Simulation summary

At the r2SCAN level, interstitial Co in CoSi2 (Fm-3m) (remark: this method missed its lab check on diffusion in compounds) shows a diffusion energy barrier of 2.65 eV and an activation enthalpy of diffusion, ΔH$_{f}$ + ΔH$_{m}$, at stoichiometry and 300 °C of 3.28 eV. At the PBEsol on r2SCAN geometries level, niobium vacancy hopping in niobium(III) nitride (NbN) (P$\bar{6}$m2, hexagonal) (matrix self-diffusion) (remark: not checked against measurements; activation energies built on it missed their lab check) shows a 3D migration barrier of 3.16 eV. According to PBEsol, diffusion of the Al self-interstitial along the coincidence interface of NiAl(110) with Si-terminated 3C-SiC(111) (10:14 coincidence cell, rotation angle 10.9°, SiC strained by 1.4% and -0.6%) (remark: the same calculation in r2SCAN missed its lab check; an idealized interface; the defect's lowest form includes an antisite, and might come apart; a path might leave an antisite behind) has a barrier height for diffusive migration along [1$\bar{1}$0] of 1.38 eV. According to HSE06, interstitial fluorine (F$_{\mathrm{i}}$) diffusion in wurtzite zinc monoxide (P6$_{3}$mc, hexagonal) (path: the lowest for long-range travel within one plane, charge -1) (remark: not checked against measurements) has a diffusion energy barrier of 0.72 eV. At the optB86b-vdW on r2SCAN geometries level, aluminum diffusion via vacancies in titanium(III) nitride (TiN) (Fm$\bar{3}$m, cubic) (Ti-site substitutional–vacancy pair, vacancy also on the Ti site) (remark: not checked against measurements; activation energies built on it missed their lab check) shows a 3D migration barrier of 3.80 eV and a peak energy of the highest impurity–vacancy exchange step, measured from the most strongly bound impurity–vacancy pair of 2.44 eV. According to PBEsol on r2SCAN geometries, cobalt diffusion via vacancies in titanium diboride (TiB$_{2}$) (P6/mmm, hexagonal) (Ti-site substitutional–vacancy pair, vacancy also on the Ti site) (remark: not checked against measurements; activation energies built on it missed their lab check) has a migration barrier within the (001) plane of 5.19 eV, an upper bound on the 3D migration barrier of 8.81 eV and a peak energy of the highest impurity–vacancy exchange step, measured from the most strongly bound impurity–vacancy pair of 2.57 eV. According to r2SCAN, interstitial molybdenum (Mo$_{\mathrm{i}}$) diffusion in TiAlN$_{2}$ (I4$_{1}$/amd, tetragonal) (ordered phase of the alloy) (remark: not checked against measurements; a lower path may be missing) has a 3D migration barrier of 2.00 eV and a solution energy at the highest saddle point, relative to bulk Mo of 11.94 eV. At the RPBE+D4 level, diffusion of the Si self-interstitial in bulk tetragonal MoSi2 (remark: the same calculation in r2SCAN missed its lab check) shows an energy barrier for migration of 0.46 eV. At the r2SCAN level, interstitial gold (Au$_{\mathrm{i}}$) diffusion in wurtzite aluminium nitride (path: the lowest for long-range travel within one plane, charge -1) (remark: not checked against measurements) shows a diffusion energy barrier of 0.51 eV. At the optB86b-vdW on r2SCAN geometries level, interstitial nickel (Ni$_{\mathrm{i}}$) diffusion in zirconium boride (ZrB$_{2}$) (P6/mmm, hexagonal) (remark: not checked against measurements) shows a migration barrier within the (001) plane of 1.67 eV, a 3D migration barrier of 1.94 eV, an energy of the true interstitial relative to the lowest-energy configuration, in which it occupies a host site of 1.39 eV and a diffusion barrier between interstitial sites, excluding paths that rest on a host atom's site of 0.28 eV. According to optB86b-vdW on r2SCAN geometries, rhenium vacancy hopping in rhenium (Re) (P6$_{3}$/mmc, hexagonal) (matrix self-diffusion) (remark: not checked against measurements) has a 3D migration barrier of 1.71 eV. According to r2SCAN, diffusion of an interstitial Rh atom along the Σ5[001](310) symmetric tilt GB in RhAl (CsCl structure) (remark: not checked against measurements) has a barrier height for diffusive migration along [001] of 1.99 eV. At the PBEsol level, a single Al vacancy on Al$_{2}$Ca(111) (C15 phase, Ca termination) (most stable of the surface-atom displacements tried in the original surface cell) (remark: the same calculation in r2SCAN missed its lab check on pure metals' adatoms; this form of the face wouldn't be stable in equilibrium) shows a migration energy E$_{m}$ of 2.37 eV and an effective diffusion barrier, formation energy plus migration barrier, stoichiometric crystal at 300 °C of 3.58 eV. At the r2SCAN level, an isolated surface vacancy on fcc-Cu(210) (larger supercell (180 sites), unreconstructed surface) (remark: this method missed its lab check on pure metals' adatoms; this ideal face wouldn't be stable in equilibrium) shows an E$_{m∥}$, migration barrier in the [001] direction of 0.62 eV and a migration barrier perpendicular to [001] of 0.72 eV. At the HSE06 level, Pd migration by the interstitial mechanism in diamond cubic Si (Fd-3m) (path: the lowest for long-range travel, charge 0) shows a diffusion energy barrier of 0.15 eV. According to PBEsol, V$_{\mathrm{Ru}}$-mediated Ni$_{\mathrm{Ru}}$ diffusion in hexagonal close-packed elemental ruthenium (path: the lowest for long-range travel) has a diffusion energy barrier of 2.12 eV. According to r2SCAN, the Al vacancy on Al/Pt-terminated fluorite PtAl2(110) (ideal cut) (remark: this method missed its lab check on pure metals' adatoms; this ideal face wouldn't be stable in equilibrium) has an E$_{m∥}$, migration barrier in the [$\bar{1}$10] direction of 0.86 eV, an activation energy for diffusion along [$\bar{1}$10] (formation + migration), stoichiometric crystal at 300 °C of 1.91 eV, a migration barrier perpendicular to [$\bar{1}$10] of 0.78 eV and a diffusion activation energy Q = E$_{f}$ + E$_{m}$ across [$\bar{1}$10], stoichiometric crystal at 300 °C of 1.83 eV. At the r2SCAN level, interstitial phosphorus (P$_{\mathrm{i}}$) diffusion in o-hafnium(IV) oxide (Pca2$_{1}$, orthorhombic) (path: the lowest for long-range travel along one line, charge -1) (remark: not checked against measurements) shows a diffusion energy barrier of 0.71 eV. At the HSE06 level, Cl migration by the vacancy mechanism in zinc-blende ZnS (F-43m) (path: the lowest for long-range travel, on S's site, paired with a vacancy of S, charge +1) (remark: not checked against measurements) shows a diffusion energy barrier of 2.50 eV. At the RPBE on r2SCAN geometries level, magnesium diffusion via vacancies in ruthenium monoaluminide (RuAl) (Pm$\bar{3}$m, cubic) (Al-site substitutional–vacancy pair, vacancy also on the Al site) (remark: not checked against measurements; a structure wasn't relaxed in its final electronic state; an upper bound; activation energies built on it missed their lab check) shows a 3D migration barrier of 3.11 eV and a peak energy of the highest impurity–vacancy exchange step, measured from the most strongly bound impurity–vacancy pair of 2.94 eV. According to RPBE on r2SCAN geometries, platinum diffusion via vacancies in nickel monoaluminide (NiAl) (Pm$\bar{3}$m, cubic) (Ni-site substitutional–vacancy pair, vacancy also on the Ni site) (remark: not checked against measurements; activation energies built on it missed their lab check) has a 3D migration barrier of 2.64 eV and a peak energy of the highest impurity–vacancy exchange step, measured from the most strongly bound impurity–vacancy pair of 2.64 eV. According to RPBE, the ruthenium vacancy on the Al/Ru-terminated (112) face of Ru$_{2}$Al$_{3}$ in the Os$_{2}$Al$_{3}$ structure (without reconstruction, thermodynamically most stable termination) (remark: the same calculation in r2SCAN missed its lab check on pure metals' adatoms; a lower path may exist; this ideal face wouldn't be stable in equilibrium; uses lower magnetic states in which it wasn't relaxed) has a migration barrier perpendicular to [$\bar{1}$10] of 3.46 eV. At the PBEsol on r2SCAN geometries level, interstitial titanium (Ti$_{\mathrm{i}}$) diffusion in tantalum heminitride (Ta$_{2}$N) (P$\bar{3}$1m, trigonal) (remark: not checked against measurements; a lower, disordered structure isn't counted; a lower path may be missing) shows a migration barrier within the (001) plane of 0.83 eV, a 3D migration barrier of 0.87 eV and a solution energy at the highest saddle point, relative to bulk Ti of 7.79 eV. According to r2SCAN, lithium diffusion via vacancies in copper dialuminide (CuAl$_{2}$) (I4/mcm, tetragonal) (Al-site substitutional–vacancy pair, vacancy also on the Al site) (remark: not checked against measurements; an upper bound; activation energies built on it missed their lab check) has a migration barrier within the (110) plane of 1.01 eV, an upper bound on the 3D migration barrier of 1.43 eV and a peak energy of the highest impurity–vacancy exchange step, measured from the most strongly bound impurity–vacancy pair of 0.61 eV.